Mo(HBr)NBr3_ads → MoNBr3_ads + HBr_ads on Mo2N(001) (β phase, Mo/N surface termination) | optB88-vdW//rev-vdW-DF2 (remark: this method puts whole depositions too far uphill) | reaction energy E_rxn, non-interacting separate adsorbates -0.19 eV
HfZrO4 (HZO) in Pc, Y_Zr-Y_Zr, polar orthorhombic phase, Hf and Zr in alternate (001) planes, charge -1, spin 1/2, about C1 symmetry, nucleus: Hf with 7 O at 2.05 to 2.21 Å, 2.17 Å from the atom with the most spin | PBEsol on HSE06 geometries (remark: this charge is never the stable one; the isotropic part lacks core polarization) | ¹⁷⁷Hf isotropic hyperfine parameter a_iso -14.6 MHz | dipolar ¹⁷⁷Hf hyperfine coupling constant T (A∥ = a_iso + 2T) 0.41 MHz